Simulation summary

We ran DFT-r2SCAN on the Si-F pair (Si on Cu's site and F on Cu's site) in Cu (Fm-3m) (108-site supercell, 3.97 Å apart, on lattice sites 3.57 Å apart, sharing no host neighbours) and found that its nearest F–Cu separation is 2.22 Å and its F off-site displacement is 0.45 Å.